First-principles data

Crystal, Symmetry, Case, Theory, Remark, Highest optical phonon frequency at Γ [cm⁻¹]
Bi2ScNaO6, R3, (0001) plane strained biaxially by -3%, DFT-PBEsol, without LO-TO splitting, 573
AgCuIn2Te4, I-42m, -1% biaxial strain in the (001) plane, DFT-r2SCAN, without LO-TO splitting, 178